formula; space group; functional; calculated min. direct gap [eV]; density ρ [g cm⁻³]; E_compound − E_competing phases [meV/atom]
K2PdH4; I4/mmm; r²SCANh; 3.76; 2.42; -38